First-principles data

crystal, system, functional, remark, result
H interstitial at SiO2/polar GaN interfaces, "3.6 Å into the amorphous SiO2 from interface 2, the N face, (000-1), of GaN against SiO2, bonded to 1 O at charge +1, bonded to 1 Ga at charge -1", HSE, one site in one model; includes a wider rearrangement of the stack; this method missed its lab check, transition level above valence band of GaN (+1/-1) 3.15 eV; transition level below conduction band of GaN (+1/-1) 0.06 eV; transition level above valence band of amorphous SiO2 (+1/-1) 4.18 eV; transition level below conduction band of amorphous SiO2 (+1/-1) 3.29 eV
Al2O3/GaN(0001) interface with a nearby oxygen vacancy, "4.7 Å into the amorphous Al2O3 from interface 2, the N face, (000-1), of GaN against Al2O3, at a site bonded to 3 Al", HISS, one site in one model; includes a wider rearrangement of the stack; a lower structure may be missing; the same calculation in HSE06 missed its lab check, transition level above valence band of GaN (+2/+1) 3.19 eV
N vacancy with added F near the interface of pseudomorphic Al0.25Ga0.75N on GaN(0001), "1.6 Å into the GaN from interface 1, the Ga face, (0001), of GaN against Al0.25Ga0.75N", r²SCAN, one site in one model; a metastable level in HSE06; the same calculation in HSE06 missed its lab check, transition level above valence band of GaN (+2/+1) 2.29 eV; transition level above valence band of GaN (+1/0) 1.88 eV
a Si dangling bond (backed by three N) near the interface of Si3N4 on the polar faces of GaN, "5.1 Å into the amorphous Si3N4 from interface 2, the N face, (000-1), of GaN against Si3N4", HSE, one site in one model; this method missed its lab check, transition level above valence band of GaN (+1/0) 1.59 eV; transition level below conduction band of GaN (+1/0) 1.62 eV; transition level above valence band of amorphous Si3N4 (+1/0) 1.16 eV; transition level below conduction band of amorphous Si3N4 (+1/0) 3.28 eV